compound & case & method & remark & result \\
\hline
two-atom system of uncharged Xe and Pb in free space & lowest electronic state found, relative to the separate atoms & scalar-relativistic Hartree-Fock & not checked against measurements; lacks spin-orbit coupling, which matters here & interaction energy (1.2 Å apart) 174.6 eV; interaction energy (1.3 Å apart) 119.2 eV; interaction energy (1.4 Å apart) 82.93 eV; interaction energy (1.5 Å apart) 58.61 eV; interaction energy (1.6 Å apart) 41.88 eV; interaction energy (1.8 Å apart) 21.81 eV \\
two-atom system of uncharged Y and Lu in free space & lowest electronic state found, relative to the separate atoms & scalar-relativistic ωB97M-V & not checked against measurements & interaction energy (2.4 Å apart) 0.255 eV; interaction energy (2.6 Å apart) -0.364 eV \\
two-atom system of uncharged Sc and Zn in free space & lowest electronic state found, relative to the separate atoms & scalar-relativistic LDA & not checked against measurements & interaction energy (1.1 Å apart) 54.34 eV; interaction energy (1.2 Å apart) 35.36 eV; interaction energy (1.3 Å apart) 23.27 eV; interaction energy (1.4 Å apart) 15.52 eV; interaction energy (1.5 Å apart) 10.40 eV; interaction energy (1.6 Å apart) 6.938 eV \\
an isolated pair of neutral Ni and I atoms & lowest electronic state found, relative to the separate atoms & scalar-relativistic Hartree-Fock & not checked against measurements & interaction energy (0.7 Å apart) 695.1 eV; interaction energy (0.8 Å apart) 429.1 eV; interaction energy (0.9 Å apart) 265.2 eV; interaction energy (1 Å apart) 162.8 eV; interaction energy (1.1 Å apart) 102.1 eV; interaction energy (1.2 Å apart) 65.99 eV \\